Simulation summary

* YCuTeSe in P3m1: r²SCAN calculated band gap 0.92 eV
* Sr3Ge2N2 in P2_1/m: GGA-PBE density 4.56 g/cm³, energy above competing phases -10 meV/atom, cohesive energy 3.92 eV/atom, states at Fermi level 0.16 per eV per atom
* CaThOs4P4 in P4/mmm: r²SCAN net magnetic moment 0.00 μB/atom
* SrB2O3F2 in P321: HSE volume 9.8 Å³/atom